DFT results

With r²SCAN+rVV10, we obtain for EuAg₁₂Cd₁₁Ga₁₂Te₃₆ (space group Cm) a crystallographic density D_x of 5.85 g/cm^3, an energy relative to competing phases of 39 meV/atom and a cohesive energy E_c of 2.90 eV/atom.

Calculations on Na2HgF4 (space group Fd-3m) with DD-r²SCANH with spin-orbit coupling yield a calculated energy gap of 7.4 eV.

Calculations on RbTlCuNbOTe3 (space group P21/c) with r2SCAN meta-GGA yield a bulk modulus K of 12 GPa.

Calculations on Rb₂Cu₃AlS₄ (space group Ibam) with HSE06 hybrid DFT yield a calculated direct band gap of 3.07 eV and a calculated band-gap energy (incl. SOC) of 3.00 eV.

With r2SCAN meta-GGA, we obtain for ScMg₂Ni (space group Pmmm) a mean atomic volume of 20 Å3/atom.

Calculations on a neutral missing Mg atom in MgTiSi₂Te₆ (space group R3) (at the Mg-rich extreme) with r2SCAN meta-GGA yield an E_form of 3.4 eV.

With r²SCAN+rVV10, we obtain for Te₄S₅ (space group C2) a formation enthalpy of 0.0 eV/atom.

Calculations on a BaMgAl₄CSe₆(110) slab (space group F4̄3m) with r2SCAN meta-GGA yield an E_surf of 0.7 J m-2.

Calculations on Bi12MnGa11O48 (space group Cmmm) with HSE06 hybrid DFT yield a mean atomic volume of 12 Å3/atom.

Calculations on a HfTi₂Ni₂(001) slab (space group C2/m) (spin-unpolarized) with r2SCAN meta-GGA yield an E_surf of 1.9 J m-2.

With r2SCAN meta-GGA, we obtain for a hR24-tungsten triboride(101̄4) slab an E_surf of 3.4 J m-2.

Calculations on Cu₁₆In₈Al₈GeS₃₁ (space group P1) with r²SCANh yield a calculated band-gap energy (incl. SOC) of 0.77 eV, a crystallographic density D_x of 4.19 g/cm^3 and an energy relative to competing phases of 39 meV/atom.

Calculations on ThPa₃NbV₄Si₃O₂₈ (space group P1) with HSE06 hybrid DFT yield a calculated direct band gap of 4.21 eV.

With r2SCAN meta-GGA, we obtain for an In₂P₃N₇(100) slab (space group Cmc2₁) an E_surf of 0.3 J m-2.

Calculations on (CO₂)₃(BCl₃) (space group R3) with r²SCAN+rVV10 yield a bulk modulus K of 7 GPa.

Calculations on BeGa₂SbAsTe (space group P3m1) with r²SCAN+rVV10 yield a formation enthalpy of -0.3 eV/atom.

Calculations on HgIn₂SnS₆ (space group I4₁/amd) with HSE06 hybrid DFT yield a calculated direct band gap of 1.89 eV.

Calculations on Ba2MnO3 (space group Pnma) with r²SCAN+U yield a shear modulus of elasticity of 34 GPa and a Young's modulus E of 90 GPa.

With r2SCAN meta-GGA, we obtain for the (111) surface of CeOs2 (space group Fd-3m) an E_surf of 2.1 J m-2.

With r²SCAN+U+rVV10, we obtain for BaNi₃Co₂O₁₀ (space group C2/m) a calculated direct band gap of 1.66 eV.

Calculations on Cs₂Ca₂BiSb (space group Pmma) with r²SCAN+rVV10 yield a shear modulus of elasticity of 9 GPa and a Young's modulus E of 23 GPa.

Calculations on GdScS₃ (space group Pnma) with r2SCAN meta-GGA yield a shear modulus of elasticity of 39 GPa and a Young's modulus E of 100 GPa.

With r²SCAN+rVV10, we obtain for NdCuBi₂ (space group P4/nmm) a shear modulus of elasticity of 25 GPa and a Young's modulus E of 68 GPa.

Calculations on Cu₃GaAl₈O₁₅ (space group Cm) with r2SCAN meta-GGA yield a formation enthalpy of -2.7 eV/atom.